Computed values

formula; symmetry; system; functional; remark; result
Ga4Al2N5P; Cm; neutral Ga vacancy (site 1 of 4), 36-atom cell; HLE17; doubtful: the moment doesn't fit the electron count, so bands are partly filled on this k-mesh; "total magnetization of the cell 2.339 μ_B; max. atomic spin moment ms 0.558 μ_B"
Ca3 Mn1 Ni1 O6; R-3c; neutral Mn antisite on the Ni site (Mn_Ni), 44-atom cell; r2SCAN; not the ground state; "total magnetization of the cell 23 μ_B; max. atomic spin moment ms 4.293 μ_B"
Ba4 Bi2 O1; P21/m; neutral H interstitial defect (H_i), 28-atom cell; HSE06; doubtful; "total magnetization of the cell 0.256 μ_B; max. atomic spin moment ms 0.088 μ_B"
Ga3Al2N4P; Cm; Hg substituting for Al (site 1 of 2), 1 in 6; r2SCAN+D3(BJ)-ATM; doubtful; "total magnetization of the cell 0.333 μ_B; max. atomic spin moment ms 0.068 μ_B"
Dion–Jacobson phase CsSr2Nb3O10; -; neutral vacancy on the O sublattice (V_O) (5-fold site), 32-atom cell; r2SCAN+D3(BJ); doubtful: the moment doesn't fit the electron count, so bands are partly filled on this k-mesh; "total magnetization of the cell 0.624 μ_B; max. atomic spin moment ms 0.077 μ_B"
V2WMoTe8; P3m1; Nb substituting for Mo, 1 in 4; r2SCAN+rVV10; doubtful: the moment doesn't fit the electron count, so bands are partly filled on this k-mesh; "total magnetization of the cell 7.667 μ_B; max. atomic spin moment ms 1.254 μ_B"
TiClI2; Ama2; neutral Ti vacancy, 32-atom cell; r2SCAN+D3(BJ); -; "total magnetization of the cell 4 μ_B; max. atomic spin moment ms 0.976 μ_B"
Au7 Cu8 V1; I4/mmm; middle pair; r2SCAN; doubtful; "total magnetization of the cell 5.846 μ_B; pair association energy (negative favors association) -0.283 eV"
Al3 In2 P3 Sb2; R3m; Mg atom occupying an In lattice site (Mg_In) (next to 1 P and 3 Sb), 1 in 8; r2SCAN+D3(BJ)-ATM; doubtful: the moment doesn't fit the electron count, so bands are partly filled on this k-mesh; "total magnetization of the cell 0.549 μ_B; max. atomic spin moment ms 0.069 μ_B"
Al5 As5 In1 Sb1; Cm; neutral vacancy on the As sublattice (V_As) (site 2 of 5), 36-atom cell; TASK; doubtful; "total magnetization of the cell 0.500 μ_B; max. atomic spin moment ms 0.056 μ_B"
Ba1 Ni1 O3; P63mc; Rh atom occupying a Ni lattice site (Rh_Ni), 1 in 6; vdW-DF2; -; "total magnetization of the cell 1 μ_B; max. atomic spin moment ms 0.539 μ_B"
Co1 O4 V1; Cmcm; As atom occupying an O lattice site (As_O) (2-fold site), 1 in 24; optPBE-vdW; -; "total magnetization of the cell 7 μ_B; max. atomic spin moment ms 2.428 μ_B"
As1 P3; -; Te atom occupying an As lattice site (Te_As) in a sheet, 1 in 12; r2SCAN; -; "total magnetization of the cell 1 μ_B; max. atomic spin moment ms 0.335 μ_B"
S10 Sn2 Ti2 Zr1; P3m1; Br atom occupying a S lattice site (Br_S) (site 6 of 10), 1 in 30; MS1; doubtful: the moment doesn't fit the electron count, so bands are partly filled on this k-mesh; "total magnetization of the cell 0.561 μ_B; max. atomic spin moment ms 0.044 μ_B"
gamma-GaSe; R3m; Re substituting for Ga (site 2 of 2), 12.5% Re; PBEsol+SOC; doubtful; "total magnetization of the cell 0.015 μ_B; max. atomic spin moment ms 0.008 μ_B"
SrTiSi2O7; Cmcm; Fe substituting for Si, 1 in 8; WC; -; "total magnetization of the cell 4 μ_B; max. atomic spin moment ms 3.018 μ_B"
zircon-type LuVO4; -; W atom occupying a Lu lattice site (W_Lu), 16.7% W; PBEsol; -; "total magnetization of the cell 1 μ_B; max. atomic spin moment ms 0.367 μ_B"
D019 Ni3In; -; Si atom occupying a Ni lattice site (Si_Ni), 1 in 18; HSE06; doubtful; total magnetization of the cell 7.87 μ_B
Eu1 Ge1 Hg1 Se4; Ama2; Ga atom occupying a Ge lattice site (Ga_Ge), 1 in 4; PBEsol; -; "total magnetization of the cell 27 μ_B; max. atomic spin moment ms 6.705 μ_B"
O6 Ru2 Sr1; P-31m; Si atom occupying an O lattice site (Si_O), 5.56% Si; revTPSS; doubtful: the moment doesn't fit the electron count, so bands are partly filled on this k-mesh; "total magnetization of the cell 5.824 μ_B; max. atomic spin moment ms 1.323 μ_B"
Ga1 O8 Ru1 Sr4; Cmmm; neutral interstitial Sr (Sr_i), 28-atom cell; optB86b-vdW; not the ground state; "total magnetization of the cell 4 μ_B; max. atomic spin moment ms 1.352 μ_B"
rhombohedral UCdO4; -; Ga atom occupying a Cd lattice site (Ga_Cd), 1 in 4; PBEsol+SOC; doubtful: the moment doesn't fit the electron count, so bands are partly filled on this k-mesh; "total magnetization of the cell 0.771 μ_B; max. atomic spin moment ms 0.237 μ_B; largest magnitude of the atomic orbital moment μL 0.395 μ_B"
Ag1 Mn1 Pd14; P4/mmm; neutral B interstitial defect (B_i), 32-atom cell; r2SCAN; doubtful; total magnetization of the cell 14.11 μ_B
Cd5HgSeTe5; P3m1; neutral Cd vacancy (site 4 of 5), 36-atom cell; r2SCAN; doubtful; "total magnetization of the cell 0.431 μ_B; max. atomic spin moment ms 0.036 μ_B"
Cd2 Mg1 Te4 Zn1; R3m; Sb atom occupying a Te lattice site (Sb_Te) (next to 1 Cd and 3 Zn), 1 in 16; HSE06; doubtful: a missing or small moment may come from starting with too little spin, or none; "total magnetization of the cell 0.000 μ_B; max. atomic spin moment ms 0.000 μ_B"
tetragonal AgGaS2; -; Zr atom occupying a Ga lattice site (Zr_Ga), 10% Zr; PBEsol; -; "total magnetization of the cell 0.926 μ_B; max. atomic spin moment ms 0.382 μ_B"
As7 Br1 Cu1 P1 S7; P21/c; Se atom occupying a Br lattice site (Se_Br), 1 in 4; r2SCAN+D3(BJ); -; "total magnetization of the cell 1 μ_B; max. atomic spin moment ms 0.152 μ_B"
C1 Mn1 O3; P2/c; Sn atom occupying a C lattice site (Sn_C), 1 in 6; PBEsol; not the ground state; "total magnetization of the cell 30 μ_B; max. atomic spin moment ms 4.240 μ_B"
3R beta-CuCNS; -; Fe atom occupying a Cu lattice site (Fe_Cu), 1 in 8; PBEsol; -; "total magnetization of the cell 3 μ_B; max. atomic spin moment ms 2.240 μ_B"
CoAlCl6; -; neutral Co vacancy in a sheet, 32-atom cell; r2SCAN; -; "total magnetization of the cell 3 μ_B; max. atomic spin moment ms 0.244 μ_B"
Cr1 Nb1 O6 Sr2; C2/m; N atom occupying an O lattice site (N_O) (5-fold site), 1 in 18; N12; not the ground state; "total magnetization of the cell 7.999 μ_B; max. atomic spin moment ms 2.539 μ_B"
Al2 As1 In4 P5; Pmm2; Ti atom occupying an Al lattice site (Ti_Al) (site 1 of 2), 1 in 4; r2SCAN; doubtful; total magnetization of the cell 1.001 μ_B